Q: What does HSE06 give for Si on S's site in free-standing monolayer GaS (remark: the defect holds the carrier little better than the perfect sheet does; such values missed their lab check)?
A: The transition level above valence band (+2/+1) is -0.28 eV, the transition level below conduction band (+2/+1) is 3.52 eV and the transition level relative to the vacuum level (+2/+1) is -7.05 eV.

Task: estimate the result of a mean-field microkinetic model on RPBE//rev-vdW-DF2 (worse than guessing on published processes) for the thermal CpCo(CO)2/N2O process depositing Co on Co(0001) (doses: 10 Pa for 2 s then 100 Pa for 10 s, with 5 s purges) (remark: this model missed its lab check; the model has no sink for the precursor's carbon, so any that stays limits growth; no growth of Co, with solid C favoured; that may be false, as this functional puts deposition too far uphill).
Answer: net Co growth per cycle (100 °C) 0.00 atoms/nm² and net Co growth per cycle (300 °C) 0.022 atoms/nm²

Task: estimate the r2SCAN result for a Zn atom (bonded to 4 O; 3.46 Å from the defect) at an O vacancy holding two H (charge 0; as two H on metals; the missing O was bonded to 1 In and 3 Zn; nearest metals In at 2.0 Å, Zn at 2.1 Å, Zn at 2.1 Å, Zn at 2.3 Å and In at 3.3 Å) in amorphous In-Zn oxide (In:Zn = 1:3) (remark: not checked against measurements; a learned potential made the glass; with the core hole its sign may differ).
Answer: initial-state Zn 1s binding-energy shift (relative to its element's mean in the defect-free film) -0.05 eV and initial-state Zn 1s binding-energy shift (relative to the same atom without the defect) 0.12 eV

Task: estimate the r²SCAN+rVV10 result for Ge(100) slab with S surface coverage of 3.1 atoms per square nanometre, built from the bare p(2×2) surface with buckled dimers (1.28 nm^2 surface supercell) (remark: a rebuilt layer, which a real surface needn't reach).
Answer: number of broken back bonds in the cell 2

Q: What does PBEsol on r²SCAN geometries give for Zn_Ru in a-Ru80P20 (mean across local environments, one per site) (remark: the same calculation in r2SCAN missed its lab check; a learned potential made the glass; sites were chosen for an easy hop of the host's atom)?
A: The activation energy of the vacancy hop relative to Ru's own (barrier difference less binding) is -0.94 eV.

Task: estimate the r²SCAN-D4//ωB97X-D3(BJ) result for the reactant complex of the gas-phase abstraction Rh(MeCp)(chd) + O → Rh(cyclo[CH2CHCHCHCHCH])(MeCp) + OH (triplet; chd: 1,3-cyclohexadiene) (remark: not checked against measurements).
Answer: enthalpy at 298 K relative to the separated reactants -227.6 kJ/mol

Task: estimate the HSE06 result for the Ga_Al-Ga_Al complex in alpha-Al2O3 (q = +1, S = 1/2, approximately C1 symmetry).
Answer: net spin on all the Al atoms -0.02 electrons, net spin on all the Ga atoms 0.00 electrons and net spin on all the O atoms 1.02 electrons

Task: estimate the HSE06 result for an O atom (bonded to 1 H at 0.98 Å, 1 Si at 1.68 Å and 1 Hf at 2.33 Å; bonded to the added H; 1.5 Å into the amorphous SiO2 from the interface) at an O vacancy with added 2 H (charge +4; 0.1 Å into the amorphous SiO2 from the interface) in a stack of m-HfO2(001) on a-SiO2 (remark: one small model of the interface; the passivant doesn't stay bonded at the defect).
Answer: intrinsic-atomic-orbital (IAO) charge of O (ground state) -0.81 e

Q: What does PBE0-D3(BJ) on r²SCAN+rVV10 geometries give for the reaction Se-Se + HCl → Se-Cl + H-Se of one molecule with one Se-Se bond in GeSe2 in non-crystalline form (at one 2.44 Å bond picked as typical, with the attacked Se bonded to 1 Ge and 1 Se, and the leaving Se to 1 Ge and 1 Se at an angle of 93° to the bond) (remark: a learned potential made the glass)?
A: The theoretical gap of the cell at Γ (before the molecule comes) is 2.39 eV, the theoretical gap of the cell at Γ (with the molecule beside it, before it reacts) is 2.38 eV and the theoretical gap of the cell at Γ (in the product) is 2.37 eV.

Task: estimate the HSE06-D3(BJ)//r²SCAN+rVV10 with a ωB97M-V cluster correction result for the reaction O-SiH(NMe2)2* + Me2NNH2 → O-SiH(NMe2)(NHNMe2)* + HNMe2 (co-reactant's ligand exchange; following O-H* + SiH(NMe2)3 → O-SiH(NMe2)2* + HNMe2; the grafted Si is bonded to one O of the surface) on (101)-oriented alpha-cristobalite SiO2 with a silanol number of 4.9 OH/nm2 (all single silanols) (slab area 1.63 nm² per cell) (remark: r2SCAN+rVV10 missed its lab check on barriers; a higher saddle may lie on the way).
Answer: activation barrier (from the adsorbed state) 1.32 eV, transition-state energy (relative to the separated reactants) 0.21 eV and reverse barrier (from the adsorbed products) 0.99 eV

Task: estimate the r2SCAN result for an extra Bi atom in amorphous Ta50C25N25 (relaxed from the largest voids, mean over sites) (remark: this method missed its lab check; a learned potential made the glass; other atoms move most in some hops; single hops understate the barrier to diffusion).
Answer: barrier of the easiest single hop 3.58 eV

Q: What does r²SCAN ΔSCF give for a Hf atom (bonded to 1 H at 2.01 Å and 5 O at 2.04 to 2.37 Å; bonded to the added H; 2.9 Å into the monoclinic HfO2(001) from the electrode's outer plane) at H on O's site (1.6 Å into the monoclinic HfO2(001) from the electrode's outer plane) in a stack of m-HfO2(001) between two Ti3AlC(001) contacts (remark: atoms' shifts narrowly missed their lab check; one small model of the interface; the stack's own moments are left out; without the defect, a final state screened by an electron from the metal, up to 1 eV under the poorly screened one; a final state screened by an electron from the metal, up to 1 eV under the poorly screened one; the frozen core made Hf's shifts 21% too large in test molecules)?
A: The core-level Hf 4f binding-energy shift (relative to the same atom without the defect) is -0.62 eV.